Calculated properties

Calculations on Fe9TaV2 (P4/mmm, #123) with DFT-PBE yield a lattice parameter a of 3.996 Å and a c-axis lattice parameter of 9.069 Å.
Calculations on AsBiRb6 (P4/mmm, #123) (P = 6 GPa) with DFT-PBE yield a lattice parameter a of 5.669 Å, a c-axis lattice parameter of 8.125 Å, a density of 5.066 g/cm³, a mean distance to the closest neighbouring atom of 3.458 Å, a shortest Rb nearest-neighbour distance of 3.427 Å and a maximum first-shell bond length around rubidium of 4.273 Å.
Calculations on WMoO2S2 (P-6m2) (+1% biaxial strain in the (0001) plane) with PBE+D3(BJ) yield a lattice parameter a of 2.998 Å, a c-axis lattice parameter of 11.19 Å, a density of 7.166 g/cm³, a mean distance to the closest neighbouring atom of 2.239 Å, a shortest S nearest-neighbour distance of 2.381 Å and a maximum first-shell bond length around sulfur of 2.381 Å.
With DFT-PBE, we obtain for AlInP2 (P-4m2, #115) (+0.8% biaxial strain parallel to (001)) a lattice parameter a of 4.075 Å, a c-axis lattice parameter of 5.679 Å, a density of 3.587 g/cm³, a mean distance to the closest neighbouring atom of 2.449 Å, a shortest P nearest-neighbour distance of 2.412 Å and a maximum first-shell bond length around phosphorus of 2.559 Å.
Calculations on Mo5N8W3 (P3m1, #156) (P = 2 GPa) with DFT (r2SCAN) yield a lattice parameter a of 2.845 Å, a c-axis lattice parameter of 22.94 Å, a density of 11.81 g/cm³, a mean distance to the closest neighbouring atom of 2.151 Å, a shortest W nearest-neighbour distance of 2.122 Å and a maximum first-shell bond length around tungsten of 2.253 Å.
Calculations on MoTaTe4 (P-6m2, #187) (-2.4% biaxial strain parallel to (0001)) with rev-vdW-DF2 yield a lattice parameter a of 3.519 Å, a c-axis lattice parameter of 14.09 Å, a density of 8.649 g/cm³, a mean distance to the closest neighbouring atom of 2.754 Å, a shortest Ta nearest-neighbour distance of 2.779 Å and a maximum first-shell bond length around tantalum of 2.779 Å.
Calculations on tetragonal BaTiO3 (P4mm) (-1% biaxial strain in the (001) plane) with DFT-PBEsol yield a lattice parameter a of 3.920 Å, a c-axis lattice parameter of 4.091 Å, a density of 6.161 g/cm³, a mean distance to the closest neighbouring atom of 2.076 Å, a shortest Ti nearest-neighbour distance of 1.840 Å and a maximum first-shell bond length around titanium of 2.251 Å. In experiments on unstrained BaTiO3 (P4mm), the density is 6.08 g/cm³. In experiments on unstrained BaTiO3 (tetragonal perovskite, P4mm), a = 3.992, c = 4.036 Å (298 K).
With DFT-PBEsol, we obtain for AuHgP2Pb (Cm, #8) (-1.2% uniaxial deformation along [001]) a lattice parameter a of 11.32 Å, a b-axis length of 3.240 Å, a c-axis lattice parameter of 12.40 Å, a density of 10.15 g/cm³, a mean distance to the closest neighbouring atom of 2.500 Å and a shortest Pb nearest-neighbour distance of 2.893 Å.
With DFT-PBEsol, we obtain for AsGaInSb (R3m, #160) a lattice parameter a of 4.308 Å, a c-axis lattice parameter of 21.35 Å, a density of 5.535 g/cm³, a mean distance to the closest neighbouring atom of 2.609 Å, a shortest In nearest-neighbour distance of 2.629 Å and a maximum first-shell bond length around indium of 2.741 Å.
Calculations on CdSiO3 (C2/m) (at 6 GPa) with DFT-PBE yield a lattice parameter a of 12.73 Å, a b-axis length of 2.869 Å, a c-axis lattice parameter of 6.031 Å, a density of 5.887 g/cm³ and a mean distance to the closest neighbouring atom of 1.808 Å. When CdSiO3 (monoclinic, P21/c) at ambient pressure is measured, the density is 5.1 g/cm³ (298 K).
Calculations on Ba3HfO9Ti2 (Cmmm, #65) with DFT-PBE yield a lattice parameter a of 5.774 Å, a b-axis length of 17.32 Å, a c-axis lattice parameter of 4.108 Å, a density of 6.711 g/cm³, a mean distance to the closest neighbouring atom of 2.178 Å and a shortest Hf nearest-neighbour distance of 2.054 Å.
Calculations on Mn2Nb2O9Sr (Cmc21, #36) with PBE+U yield a lattice parameter a of 24.09 Å, a b-axis length of 5.645 Å and a c-axis lattice parameter of 5.541 Å.